First-principles data

unpassivated (10-10) face of wurtzite ZnO, ordered monolayer of the amine C8H19N (R-NH2 → RNH2*, R = octyl) by BEEF-vdW on rev-vdW-DF2 geometries (remark: this kind of calculation missed its lab check) => molecular areal density of lowest energy per molecule (candidates 2.98, 3.98 and 4.47) 2.98 molecules/nm²
pristine (110) face of RuAl, ordered monolayer of the phosphonic acid C8H19O3P (R-PO(OH)2 → RPO3* + H2, R = octyl) by BEEF-vdW on rev-vdW-DF2 geometries (remark: this kind of calculation missed its lab check; r2SCAN+rVV10's magnetism here may be an artefact; at one density or more, the molecules pull a cation off the surface, and may etch it) => molecular surface concentration (3.19 or 3.99, whichever has the lower energy per molecule) 3.19 molecules/nm²